DFT results

According to r2SCAN+U, Ba2La2Cu2Fe2O11 in P4mm, No. 99 has a magnetization of 0.29 T and a DOS spin polarization at EF of 68 %.
According to r2SCAN shifted to the HSE06 gap, RaCu2O4 in I41/a has a computed absorption onset energy minus bandgap of 0.02 eV, a direct absorption edge (α = 10 μm⁻¹) of 2.20 eV, an α_direct at λ = 589 nm of 0.00 per μm and an ideal solar cell efficiency for a 0.5 μm thick absorber with direct absorption only of 19.4 %.